Computed values

r²SCAN+rVV10 predicts that SiMe3(NMe2) adsorbed on bare Ru(0001) (coverage 0.99 per nm², intact) has a Bader charge on the adsorbate (net, positive for electron loss) of 0.03 e and a work function change upon adsorption of -1.62 eV.